{"compound": "Cr₂NiPd₆", "space_group": "Fmmm", "method": "r²SCAN with spin–orbit coupling", "Cr orbital magnetic moment (spin quantization axis along b) [Bohr magnetons]": 0.006, "orbital contribution to the Cr magnetic moment with spins oriented along the c axis [Bohr magnetons]": 0.025}
{"compound": "amorphous Zr-Cu-Mo-N (27 at.% Cu, 26 at.% Mo and 16 at.% N, balance Zr)", "method": "DFT (r2SCAN)", "remark": "a learned potential made the glass; the density missed its lab check", "Young's modulus of elasticity [GPa]": 106.941, "mean coordination by solid-angle shells": 11.043, "mean bond length by solid-angle shells [Å]": 2.79}
{"compound": "WIrZn", "space_group": "P4/nmm", "system": "193Ir nuclear gamma resonance (NGR) spectrum", "method": "DFT (r2SCAN)", "iridium quadrupole splitting Δ [mm/s]": 1.16, "EFG tensor eigenvalue Vzz for Ir [×10²¹ V/m²]": 7.50, "quadrupole asymmetry parameter for iridium": 0.00}
{"compound": "Y2AuSn", "space_group": "Amm2", "method": "DFT (r2SCAN)", "EFG tensor eigenvalue Vzz for Au [×10²¹ V/m²]": -9.10, "quadrupole asymmetry parameter for gold": 0.73, "magnitude of CQ(Au) [MHz]": 120, "highest pure quadrupole resonance frequency of gold [MHz]": 65.3}
{"compound": "Ba3Ca2Si2N6", "space_group": "C2/c", "system": "holes", "method": "r²SCAN with spin–orbit coupling", "highest power factor normalised by the relaxation time at 300 K [×10¹⁰ W/(m K² s)]": 6.9, "highest power factor normalised by the relaxation time at 600 K [×10¹⁰ W/(m K² s)]": 13, "highest power factor normalised by the relaxation time at 900 K [×10¹⁰ W/(m K² s)]": 15}
{"compound": "NbO₂I", "space_group": "Pnma", "method": "r²SCAN+rVV10", "√⟨u²⟩ per Cartesian component for Nb at 0 K [Å]": 0.032, "√⟨u²⟩ per Cartesian component for O at 0 K [Å]": 0.059, "√⟨u²⟩ per Cartesian component for I at 0 K [Å]": 0.041}
{"compound": "SrIrF₆", "space_group": "Fm3̄m", "method": "DFT (r2SCAN)", "size of the spin moment per iridium atom with spin-orbit interaction included [Bohr magnetons]": 0.00, "total spin magnetic moment with spin-orbit coupling [μB per formula unit]": 0.01}
{"compound": "rhombohedral LaAlO₃", "space_group": "R3̄c", "system": "H interstitial paired with Mg replacing Al", "method": "DFT (r2SCAN)", "remark": "a level of Mg_Al–H_i may be missing", "metastable (−/2−) double acceptor level above the valence band [eV]": 2.67}
{"compound": "Cu₂GaAlSe₄", "space_group": "I4̄", "method": "DFT (r2SCAN)", "hole-polaron mass m_pol [m_0]": 0.69}
{"compound": "SrY", "space_group": "P4/nmm", "method": "DFT (r2SCAN)", "D(EF) [per eV per atom]": 0.87, "bare electronic specific heat coefficient γ [mJ/(mol K²)]": 4.10}
{"compound": "Na₃BP₂", "space_group": "P2₁/c", "system": "B self-interstitial", "method": "hybrid DFT (HSE06)", "remark": "further charges may be stable", "(3+/+) transition level above the valence band [eV]": 0.20, "(3+/+) transition level below the conduction band [eV]": 2.41, "(+/−) transition level above the valence band [eV]": 1.22, "(+/−) transition level below the conduction band [eV]": 1.38, "(−/2−) double acceptor level above the valence band [eV]": 2.34, "(−/2−) double acceptor level below the conduction band [eV]": 0.27}
{"compound": "MnFe2SnC", "space_group": "C2/m", "method": "r²SCAN with spin–orbit coupling", "Mn orbital magnetic moment (spin quantization axis along b) [Bohr magnetons]": 0.023, "orbital moment μL of Mn for spins parallel to [1 0 0.23] [Bohr magnetons]": 0.017, "orbital moment μL of Fe for spins parallel to [1 0 0.23] [Bohr magnetons]": 0.061}
{"compound": "TbPtSb", "space_group": "F-43m", "system": "Sb vacancy", "method": "hybrid DFT (HSE06)", "remark": "4f levels left out", "(+/0) donor level above the valence band [eV]": 0.23, "(+/0) donor level below the conduction band [eV]": 0.58, "(0/−) acceptor level above the valence band [eV]": 0.47, "(0/−) acceptor level below the conduction band [eV]": 0.35}
{"compound": "amorphous Co88Zr12", "method": "DFT (r2SCAN)", "remark": "a learned potential made the glass; the density missed its lab check", "Young's modulus of elasticity [GPa]": 126.452, "mean coordination by solid-angle shells": 12.510, "mean bond length by solid-angle shells [Å]": 2.592}
{"compound": "Ba₆RhP", "space_group": "R3̄", "method": "DFT (r2SCAN)", "Drude plasma energy ħΩ_p [eV]": 1.00, "√⟨v_F²⟩ [×10⁵ m/s]": 1.97, "product of electrical resistivity ρ and carrier mean free path λ [×10⁻¹⁶ Ω m²]": 105, "smallest principal plasma frequency [eV]": 0.98, "maximum Drude plasma frequency [eV]": 1.01, "product of bulk resistivity and mean free path (ρ0λ) along the optimal axis [×10⁻¹⁶ Ω m²]": 101}
{"compound": "V₂Ni₈B", "space_group": "Immm", "method": "DFT (r2SCAN)", "Curie point Tc [K]": 15, "magnetic ordering temperature in the mean-field approximation [K]": 20, "Curie–Weiss temperature [K]": 20}